{"formula": "TiW2CrN2", "sg": "P4mm", "xc": "r2SCAN meta-GGA", "N(E) within ~0.2 eV of EF [states/eV per atom]": 0.329}
{"formula": "Pt3C", "sg": "P6322", "xc": "rSCAN", "N(E) within ~0.2 eV of EF [states/eV per atom]": 0.520}
{"formula": "fcc rhodium", "xc": "AM05", "N(E) within ~0.2 eV of EF [states/eV per atom]": 1.279, "average vF [10⁵ m/s]": 6.222}
{"formula": "La2GaAl2Ge", "sg": "#187", "xc": "r2SCAN meta-GGA", "N(E) within ~0.2 eV of EF [states/eV per atom]": 0.399}
{"formula": "Hf3ZrCN2", "sg": "#160", "case": "+4.5% uniaxial deformation along [11-20], cell otherwise fixed", "xc": "v2-sregTM", "N(E) within ~0.2 eV of EF [states/eV per atom]": 0.472}
{"formula": "face-centered cubic titanium", "xc": "DFT-LDA", "N(E) within ~0.2 eV of EF [states/eV per atom]": 1.581, "average vF [10⁵ m/s]": 3.782, "modulus of rigidity (Hill average) [GPa]": 33.43, "E_VRH [GPa]": 91.97, "C11 [GPa]": 142.6, "C12 [GPa]": 113.6, "experimental value": "Ti (P63/mmc): shear modulus 43.8 GPa (293 K, isotropic aggregate); Ti (hcp, P63/mmc): Young's modulus 120 GPa"}
{"formula": "Co2Al2Cu3", "sg": "I4mm", "xc": "SOGGA", "N(E) within ~0.2 eV of EF [states/eV per atom]": 0.699, "spin polarisation near the Fermi level [%]": -34.96, "largest on-site spin moment [Bohr magnetons]": 1.528}
{"formula": "TiCr2S6", "sg": "#12", "case": "uniaxially strained by +1.5% along [010]", "xc": "HSE06 hybrid DFT", "N(E) within ~0.2 eV of EF [states/eV per atom]": 0.313, "spin polarisation near the Fermi level [%]": 37.93, "largest on-site spin moment [Bohr magnetons]": 2.821}
{"formula": "Ga2GeN", "sg": "P63/mmc", "xc": "SCAN", "N(E) within ~0.2 eV of EF [states/eV per atom]": 0.329}
{"formula": "Pt5Ni3", "sg": "I-4m2", "xc": "HSE06 hybrid DFT", "N(E) within ~0.2 eV of EF [states/eV per atom]": 0.511, "spin polarisation near the Fermi level [%]": -47.84, "largest on-site spin moment [Bohr magnetons]": 1.234}
{"formula": "V3Re2Al", "sg": "P4/mmm", "xc": "SOGGA", "N(E) within ~0.2 eV of EF [states/eV per atom]": 0.862, "spin polarisation near the Fermi level [%]": 25.09, "largest on-site spin moment [Bohr magnetons]": 0.565}
{"formula": "BaNiPb2", "sg": "#63", "case": "uniaxially strained by -0.5% along [100]", "xc": "HSE03", "N(E) within ~0.2 eV of EF [states/eV per atom]": 0.546, "total energy per atom referenced to zero strain [meV/atom]": 0.099, "uniaxial stress (tension positive) [GPa]": -0.273}